Task: estimate the ωB97M-V//ωB97X-D3(BJ) result for the gas-phase ligand exchange RuCp2 + AlH3 → RuHCp + AlH2Cp.
Answer: quantum tunnelling correction factor at 100 °C from the Eckart model for the highest transition state 1, quantum tunnelling correction factor at 200 °C from the Eckart model for the highest transition state 1, quantum tunnelling correction factor at 300 °C from the Eckart model for the highest transition state 1 and quantum tunnelling correction factor at 400 °C from the Eckart model for the highest transition state 1

Q: What does ωB97M-V//ωB97X-D3(BJ) give for the gas-phase protolysis WOCl4 + (CH3)3CNH2 → WO((CH3)3CNH)Cl3 + HCl?
A: The quantum tunnelling correction factor at 100 °C from the Eckart model for the highest transition state is 1.1, the quantum tunnelling correction factor at 200 °C from the Eckart model for the highest transition state is 1.1, the quantum tunnelling correction factor at 300 °C from the Eckart model for the highest transition state is 1.1 and the quantum tunnelling correction factor at 400 °C from the Eckart model for the highest transition state is 1.

Task: estimate the ωB97M-V//ωB97X-D3(BJ) result for the gas-phase reaction Ru(dmbd)(CO)2 + Si(NH2)4 → RuH(NHSi(NH2)3)(dmbd)(CO)2 (second reactant: a molecular model of an amino group; surface modeled: silicon nitride; dmbd: 2,3-dimethylbutadiene).
Answer: quantum tunnelling correction factor at 100 °C from the Eckart model for the highest transition state 2.1, quantum tunnelling correction factor at 200 °C from the Eckart model for the highest transition state 1.6, quantum tunnelling correction factor at 300 °C from the Eckart model for the highest transition state 1.3 and quantum tunnelling correction factor at 400 °C from the Eckart model for the highest transition state 1.2

Q: What does ωB97M-V//ωB97X-D3(BJ) give for the homogeneous gas-phase silylation step TaF$_{5}$ + Si$_{2}$Cl$_{6}$ → Ta(SiCl$_{3}$)F$_{4}$ + SiCl$_{3}$F?
A: The quantum tunnelling correction factor at 100 °C from the Eckart model for the highest transition state is 1, the quantum tunnelling correction factor at 200 °C from the Eckart model for the highest transition state is 1, the quantum tunnelling correction factor at 300 °C from the Eckart model for the highest transition state is 1 and the quantum tunnelling correction factor at 400 °C from the Eckart model for the highest transition state is 1.

Q: What does ωB97M-V//ωB97X-D3(BJ) give for SiH$_{2}$I$_{2}$ + BH$_{3}$ → SiH$_{3}$I + BH$_{2}$I (gas-phase ligand exchange)?
A: The quantum tunnelling correction factor at 100 °C from the Eckart model for the highest transition state is 1, the quantum tunnelling correction factor at 200 °C from the Eckart model for the highest transition state is 1, the quantum tunnelling correction factor at 300 °C from the Eckart model for the highest transition state is 1 and the quantum tunnelling correction factor at 400 °C from the Eckart model for the highest transition state is 1.

Q: What does ωB97M-V//ωB97X-D3(BJ) give for the gas-phase reaction MoCp2 + Si(NH2)4 → MoH(NHSi(NH2)3)Cp2 (second reactant: a molecular model of an amino group; surface modeled: silicon nitride)?
A: The κ$_{Eck}$ at 100 °C for the highest TS along the path on the singlet PES is 3.7, the κ$_{Eck}$ at 200 °C for the highest TS along the path on the singlet PES is 2.1, the κ$_{Eck}$ at 300 °C for the highest TS along the path on the singlet PES is 1.6 and the κ$_{Eck}$ at 400 °C for the highest TS along the path on the singlet PES is 1.4.

Q: What does ωB97M-V//ωB97X-D3(BJ) give for the gas-phase ligand exchange Ti(CH3)Cl3 + Si2H6 → TiHCl3 + CH3SiH2SiH3?
A: The quantum tunnelling correction factor at 100 °C from the Eckart model for the highest transition state is 1.1, the quantum tunnelling correction factor at 200 °C from the Eckart model for the highest transition state is 1, the quantum tunnelling correction factor at 300 °C from the Eckart model for the highest transition state is 1 and the quantum tunnelling correction factor at 400 °C from the Eckart model for the highest transition state is 1.

Task: estimate the ωB97M-V//ωB97X-D3(BJ) result for the homogeneous gas reaction OsO$_{4}$ + H$_{2}$ → OsO$_{2}$(OH)$_{2}$ (addition route).
Answer: quantum tunnelling correction factor at 100 °C from the Eckart model for the highest transition state 2.9, quantum tunnelling correction factor at 200 °C from the Eckart model for the highest transition state 1.8, quantum tunnelling correction factor at 300 °C from the Eckart model for the highest transition state 1.5 and quantum tunnelling correction factor at 400 °C from the Eckart model for the highest transition state 1.3